DFT results

| Crystal | Symmetry | Method | Result |
|---|---|---|---|
| Cs₄B₉S₉ | P1̄ | r²SCAN shifted to the HSE06 gap | long-wavelength refractive index 1.92; clamped-ion dielectric permittivity ε(∞) 3.70; refractive index at 589 nm 1.98; birefringence Δn at long wavelengths 0.014; birefringence at 589 nm 0.016; Abbe value 23 |
| C8H18N2NiP2S2 | P21/c | r²SCAN+rVV10 | single-crystal elastic constant C44 5.0 GPa; single-crystal elastic constant C55 4.6 GPa; single-crystal elastic constant C66 9.4 GPa; single-crystal elastic constant C15 0.3 GPa; single-crystal elastic constant C25 -2.7 GPa; single-crystal elastic constant C35 -2.0 GPa |
| ScCu₉In₂ | R3̄m | r²SCAN | interband part of Im ε(ω) at a photon energy of 3 eV 8.9; interband part of Im ε(ω) at a photon energy of 5 eV 5.8 |
| scandium iodate (Sc(IO₃)₃) | R3̄ | r²SCAN+rVV10 | bulk modulus B 42 GPa |